compound  symmetry  system  functional  work function φ [eV]
NbTiS4  C2/m  (100) surface plane  r2SCAN+rVV10  5.63
ScGa2  Cmcm  (112) surface  r2SCAN+rVV10  3.76
Nb12ZrN  I4/mmm  (112) surface plane  DFT (r2SCAN)  4.23
Mo2B  I4/m  (112) surface plane  DFT (r2SCAN)  3.91
Au5Ag5Rb2  Pmmm  (010) surface plane, same orientation, cut at a different position  DFT (r2SCAN)  2.88
Sc2KTe4  P2/m  (001) surface plane  DFT (r2SCAN)  2.92
Nb2B  P42/mnm  (310) surface  DFT (r2SCAN)  4.01
In4GeTe5  I4/m  (110) surface  r2SCAN+rVV10  4.31
BePt6Ir2Si3  Cmmm  (241) surface plane  DFT (r2SCAN)  5.15
TcMo  P-3m1  (11-20) surface plane  r2SCAN+rVV10  4.85
RuY3Se2  Immm  (130) surface plane  DFT (r2SCAN)  3.11
OsReTaTi  R-3m  (11-23) surface plane  DFT (r2SCAN)  4.15